## aqueous [Si(C2O4)(OH)3]⁻, trigonal bipyramidal, singlet, ligand bound by 2 carboxyl O; ligand, in any protonation state: oxalate
ωB97M-V/SMD//B3LYP-D4 with no outer waters results
smallest Si–O_carboxyl WBI: 0.40
maximum Si–O(carboxyl) Wiberg bond index (WBI): 0.53
smallest Si–O(hydroxide) Wiberg bond index (WBI): 0.64
largest Si–hydroxide Wiberg bond order: 0.72